Simulation summary

| formula | case | functional | remark | result |
|---|---|---|---|---|
| reaction Rh(Me-amd)* + H* → Rh* + HMe-amd* on Rh(111) | HMe-amd: N,N'-dimethylacetamidine, Me-amd: N,N'-dimethylacetamidinate | r²SCAN+rVV10//rev-vdW-DF2 | this method puts whole depositions too far uphill; the slab's lower magnetic state isn't used | reaction energy (each species adsorbed separately) 0.15 eV |
| cleavage of the Si–Ge bond by aqueous HF2⁻ in the Si(GeH3)(OH)2-GeH3 cluster model of SiGe | no further explicit waters, etchant at 1 mol/L, associative path | ωB97M-V/C-PCM//B3LYP-D4 | this method missed its lab check; the change with temperature is unreliable; with so few waters the separated reactants lie too high, so the etchant seems too reactive; ωB97M-V's barriers for Ge and SiGe are far above those from measured etch rates | log10 of the Eyring rate per bond in s⁻¹ (80 °C, 1 mol/L of etchant) 7.0 |
| a-Si3N4 with 4.3 NH2/nm² and 4.3 NH/nm² | C atom (bonded to 2 H, C and Ga; one of 3 alike) of intact adsorbed GaEt3, coverage 0.86 × 10¹⁴ cm⁻² | r²SCAN on r²SCAN+rVV10 geometries | one small patch, and a learned potential made the glass; the surface is metastable, as it has a lower form | Bader charge of C (ground state) -0.35 e; Bader charge of C (with the core hole, counting its charge) -1.18 e; adsorbate's gain of Bader electrons with the core hole (which overstates the charge transfer) 0.11; range of the initial-state C 1s shifts over the like atoms (highest less lowest) 0.22 eV |
| gaseous ZnBr⁺ | singlet, cation of: zinc monobromide | ωB97X-D3(BJ) | - | zero-point energy 0.022 eV; harmonic wavenumber 352 cm-1 |